DFT results

crystal  case  theory  remark  result
amorphous Ga2O3  O atom (bonded to 3 Ga; 2.45 Å from the defect) at an O vacancy (charge 0; the missing O was bonded to 3 Ga; nearest metals Ga at 1.5 Å, Ga at 1.6 Å, Ga at 2.5 Å, Ga at 3.3 Å and Ga at 3.3 Å)  HSE06 on r2SCAN geometries  such values missed their lab check; a learned potential made the glass  ¹⁷O quadrupolar coupling constant C_Q 6.40 MHz
amorphous InGaZnO4 (cooled at 270 K/ps)  O atom (bonded to 2 Ga and 1 Zn; 3.35 Å from the defect) at interstitial H (charge -1; as a hydroxyl; nearest metals Zn at 2.4 Å, Zn at 2.4 Å, In at 2.5 Å, Ga at 2.6 Å and In at 2.6 Å)  r2SCAN  such values missed their lab check; a learned potential made the glass; metals trap two of the electrons, and in HSE06 such forms are almost never as stable as charge +1  ¹⁷O quadrupolar coupling constant C_Q 5.86 MHz; EFG asymmetry parameter η 0.30
amorphous In-Ga oxide (In:Ga = 3:1)  O atom (bonded to 4 In; 2.95 Å from the defect) at an O vacancy (charge +2; the missing O was bonded to 2 In and 1 Ga; nearest metals In at 2.5 Å, In at 2.6 Å, Ga at 2.9 Å, Ga at 3.1 Å and In at 3.5 Å)  LAK on r2SCAN geometries  such values missed their lab check; a learned potential made the glass  ¹⁷O quadrupolar coupling constant C_Q 1.99 MHz
amorphous In-Ga-Zn oxide (In:Ga:Zn = 1:1:4)  O atom (bonded to 2 Ga and 2 Zn; 2.52 Å from the defect) at an O vacancy holding two H (charge 0; as two H on metals; the missing O was bonded to 2 Ga and 1 Zn; nearest metals Zn at 1.9 Å, Ga at 1.9 Å, Ga at 2.1 Å, Ga at 3.0 Å and Ga at 3.1 Å)  r2SCAN  such values missed their lab check; a learned potential made the glass; includes a lasting rearrangement of the glass; the sign means little, as η is near 1  ¹⁷O quadrupolar coupling constant C_Q -2.28 MHz; EFG asymmetry parameter η 0.94
a-In–Ga–Zn–O with cation ratio In:Ga:Zn = 3:1:2  O atom (bonded to 1 In and 4 Zn; 2.91 Å from the defect) at an O vacancy holding two H (charge +2; as one H on metal and a hydroxyl; the missing O was bonded to 2 In, 1 Ga and 1 Zn; nearest metals In at 2.0 Å, In at 2.2 Å, Ga at 2.2 Å, Zn at 2.9 Å and Ga at 3.4 Å)  r2SCAN  such values missed their lab check; a learned potential made the glass  ¹⁷O quadrupolar coupling constant C_Q 1.53 MHz; EFG asymmetry parameter η 0.19
a-In-Zn-O (cation ratio In:Zn = 5:1)  O atom (bonded to 3 In; 1.72 Å from the defect) at interstitial H (charge +1; as a hydroxyl; nearest metals In at 2.5 Å, In at 2.7 Å, In at 2.8 Å, In at 2.8 Å and In at 2.9 Å)  HSE06 on r2SCAN geometries  such values missed their lab check; a learned potential made the glass; the sign means little, as η is near 1  ¹⁷O quadrupolar coupling constant C_Q -3.94 MHz
a-In-Zn-O (cation ratio In:Zn = 1:3)  O atom (bonded to 1 In and 3 Zn; 3.73 Å from the defect) at interstitial H (charge -1; as a hydroxyl; nearest metals Zn at 2.2 Å, In at 2.4 Å, Zn at 2.5 Å, In at 2.6 Å and Zn at 2.6 Å)  r2SCAN  such values missed their lab check; a learned potential made the glass; it may ionize in a larger cell; metals trap two of the electrons, and in HSE06 such forms are almost never as stable as charge +1; includes a lasting rearrangement of the glass  ¹⁷O quadrupolar coupling constant C_Q 1.10 MHz; EFG asymmetry parameter η 0.74
a-In–Ga–Zn–O with cation ratio In:Ga:Zn = 4:2:3  O atom (bonded to 2 In and 1 Ga; to 1 In and 2 Ga without the defect; 3.43 Å from the defect) at interstitial H (charge +1; as a hydroxyl; nearest metals In at 2.7 Å, Ga at 2.7 Å, In at 2.8 Å, In at 2.8 Å and Ga at 3.2 Å)  LAK on r2SCAN geometries  such values missed their lab check; a learned potential made the glass; the sign means little, as η is near 1  ¹⁷O quadrupolar coupling constant C_Q -2.24 MHz
a-In-Zn-O (cation ratio In:Zn = 1:2)  O atom (bonded to 4 Zn; 3.15 Å from the defect) at an O vacancy (charge +2; the missing O was bonded to 1 In and 3 Zn; nearest metals In at 2.3 Å, Zn at 2.4 Å, Zn at 2.5 Å, Zn at 2.7 Å and Zn at 3.3 Å)  r2SCAN  such values missed their lab check; a learned potential made the glass  ¹⁷O quadrupolar coupling constant C_Q -2.40 MHz; EFG asymmetry parameter η 0.85
a-Ga-Zn-O (cation ratio Ga:Zn = 5:1)  O atom (neighbours Ga at 1.79 Å (which has 4 O), Ga at 1.81 Å (5 O); 2.86 Å from the defect) at an O vacancy holding one H (charge -1; as H on metal; the missing O was bonded to 3 Ga; nearest metals Ga at 1.5 Å, Ga at 1.7 Å, Ga at 2.1 Å, Ga at 3.2 Å and Ga at 3.4 Å)  HSE06 on r2SCAN geometries  such values missed their lab check; a learned potential made the glass; metals trap two of the electrons, and in HSE06 such forms are almost never as stable as charge +1  ¹⁷O quadrupolar coupling constant C_Q 5.99 MHz; EFG asymmetry parameter η 0.66
a-In–Ga–Zn–O with cation ratio In:Ga:Zn = 2:1:1  O atom (bonded to 2 In and 2 Zn at 1.94 to 2.20 Å), quenched structure 6, no defects  r2SCAN  such values missed their lab check; a learned potential made the glass  ¹⁷O quadrupolar coupling constant C_Q 0.93 MHz; EFG asymmetry parameter η 0.83
a-In–Ga–Zn–O with cation ratio In:Ga:Zn = 1:1:2  O atom (bonded to 1 In and 2 Zn; 3.62 Å from the defect) at an O vacancy holding one H (charge -1; as H on metal; the missing O was bonded to 1 In, 1 Ga and 2 Zn; nearest metals In at 1.7 Å, In at 2.1 Å, Zn at 2.2 Å, Ga at 2.7 Å and Zn at 3.2 Å)  LAK on r2SCAN geometries  such values missed their lab check; a learned potential made the glass; metals trap two of the electrons, and in HSE06 such forms are almost never as stable as charge +1; includes a lasting rearrangement of the glass  ¹⁷O quadrupolar coupling constant C_Q 4.46 MHz